Simulation summary

Crystal & Space group & Theory & Result \\
\hline
Au$_2$AgPd$_3$In$_2$ & C222 & vdW-DF2 & density of states within about 0.2 eV of the Fermi level 0.420 states/eV per atom \\
Cu3Au-type Pt$_3$In & - & r2SCAN meta-GGA & density of states within about 0.2 eV of the Fermi level 0.732 states/eV per atom; mean Fermi velocity 4.147 10⁵ m/s; Drude plasma energy (mean over directions) 5.014 eV; resistivity times mean free path, ρλ (mean over directions) 9.643 10⁻¹⁶ Ω m² \\
Mn2CrSn & F-43m & BLYP & density of states within about 0.2 eV of the Fermi level 1.556 states/eV per atom; mean Fermi velocity 1.786 10⁵ m/s; spin polarisation near the Fermi level -44.43 %; largest spin moment on one atom 3.451 μB \\
LuCuSi & P6$_3$mc & WC & density of states within about 0.2 eV of the Fermi level 0.178 states/eV per atom \\
Zn$_2$PtAg & P4/mmm & r2SCAN meta-GGA & density of states within about 0.2 eV of the Fermi level 0.211 states/eV per atom; Drude plasma energy (mean over directions) 7.345 eV; Drude plasma energy (in the basal plane) 6.667 eV; Drude plasma energy (along c) 8.541 eV; resistivity times mean free path, ρλ (mean over directions) 11.94 10⁻¹⁶ Ω m²; resistivity times mean free path, ρλ (in the basal plane) 13.94 10⁻¹⁶ Ω m² \\
Sc$_2$PdAg & Fm$\bar{3}$m & optB86b-vdW & density of states within about 0.2 eV of the Fermi level 0.820 states/eV per atom; mean Fermi velocity 4.628 10⁵ m/s \\
CaAl$_3$Au$_4$ & P4/mmm & r2SCAN+D3(BJ)+SOC & density of states within about 0.2 eV of the Fermi level 0.305 states/eV per atom \\
Y$_2$GeSi$_2$ & Immm & r2SCAN+D3(BJ)-ATM & density of states within about 0.2 eV of the Fermi level 0.267 states/eV per atom \\
La$_2$CoNiO$_6$ & R$\bar{3}$ & optB88-vdW & density of states within about 0.2 eV of the Fermi level 0.662 states/eV per atom; spin polarisation near the Fermi level -55.81 %; largest spin moment on one atom 0.956 μB \\
HfVTi2N4 & Pmmm & r2SCAN meta-GGA & density of states within about 0.2 eV of the Fermi level 0.460 states/eV per atom \\
TiCu$_3$Al$_2$ & P4/mmm & WC & density of states within about 0.2 eV of the Fermi level 0.388 states/eV per atom; spin polarisation near the Fermi level 0.90 %; largest spin moment on one atom 0.478 μB \\
TiWCN & Pmn2$_1$ & HSEsol & density of states within about 0.2 eV of the Fermi level 0.620 states/eV per atom \\